Calculated properties

the reaction CH2C* + O* → CHC* + OH* on Rh(100)
functional: optB88-vdW//rev-vdW-DF2
remark: the same calculation in rev-vdW-DF2 missed its lab check
transition-state energy relative to the separately adsorbed reactants: 0.96 eV

reaction AlI* + H* → Al* + HI* on Al/Cu-terminated θ-CuAl2(101)
functional: RPBE//rev-vdW-DF2
remark: only an estimate, as no saddle converged
transition-state energy relative to the separately adsorbed reactants: 1.91 eV

the reaction Mo(CH2CHCHCH2)3* + O* → Mo(CH2CHCHCH2)2(CH2CHCCH2)* + OH* on Mo(110) precovered with 9.1 O per nm², 1.75 nm² cell
functional: rev-vdW-DF2
remark: this method missed its lab check on clean surfaces' barriers
transition-state energy relative to the separately adsorbed reactants: 1.41 eV

bimolecular surface reaction of WF6 and AlH3 adsorbates to WF5 and AlH3F adsorbates on the (110) face of tungsten
functional: rev-vdW-DF2
remark: this method missed its lab check; an adsorbed state has a lower form, perhaps behind a barrier; the path may rise further; only an estimate, as no saddle converged
transition-state energy relative to the separately adsorbed reactants: 0.22 eV